Density: calculated and measured

### K3PO4 (Pnma)
| source | value | notes |
|---|---|---|
| r2SCAN meta-GGA | 2.63 g/cm³ | calculated |
| expt. | 2.56 g/cm³ | 298 K |
| expt. | 2.61 g/cm³ | - |
| expt. | 2.564 g/cm³ | orthorhombic, 290 K, listed as specific gravity |
| expt. | 2.6 g/cm³ | 298 K |

### VF4 (P21/c)
| source | value | notes |
|---|---|---|
| r2SCAN+U+rVV10 | 3.49 g/cm³ | calculated |
| r2SCAN+U | 3.3 g/cm³ | calculated |
| r2SCANh | 3.3 g/cm³ | calculated |
| r2SCAN meta-GGA | 3.3 g/cm³ | calculated |
| r2SCAN+D3(BJ) | 3.486 g/cm³ | calculated |
| r2SCAN+rVV10 | 3.5 g/cm³ | calculated |
| expt. | 3.15 g/cm³ | 293 K, pyknometry |

### orthorhombic EuFeO3
| source | value | notes |
|---|---|---|
| r2SCAN+U | 7.31 g/cm³ | calculated |
| expt. | 7.34 g/cm³ | orthorhombic |

### cattierite (CoS2)
| source | value | notes |
|---|---|---|
| DFT (PBE) | 4.89 g/cm³ | calculated |
| DFT (PBEsol) | 5.199 g/cm³ | calculated |
| r2SCAN+rVV10 | 4.9 g/cm³ | calculated |
| r2SCAN meta-GGA | 4.84 g/cm³ | calculated |
| expt. | 4.8 g/cm³ | cattierite, calculated from X-ray cell |

### (NH4)2SeBr6 (Fm-3m)
| source | value | notes |
|---|---|---|
| r2SCAN+rVV10 | 3.51 g/cm³ | calculated |
| expt. | 3.326 g/cm³ | 298 K |

### RhSbAs (P21/c)
| source | value | notes |
|---|---|---|
| r2SCAN+rVV10 | 8.49 g/cm³ | calculated |
| r2SCAN meta-GGA | 8.41 g/cm³ | calculated |
| r2SCANh | 8.51 g/cm³ | calculated |
| expt. | 8.55 g/cm³ | arsenopyrite, 298 K |

### K3InP2 (Ibam)
| source | value | notes |
|---|---|---|
| r2SCAN meta-GGA | 2.58 g/cm³ | calculated |
| HSEsol | 2.65 g/cm³ | calculated |
| HSE06 hybrid DFT | 2.57 g/cm³ | calculated |
| r2SCAN+rVV10 | 2.64 g/cm³ | calculated |
| expt. | 2.58 g/cm³ | orthorhombic, X-ray density |

### V2O3H(OH)2 (C2/m)
| source | value | notes |
|---|---|---|
| r2SCAN+rVV10 | 3.7 g/cm³ | calculated |
| r2SCAN meta-GGA | 3.64 g/cm³ | calculated |
| expt. | 3.53 g/cm³ | haggite |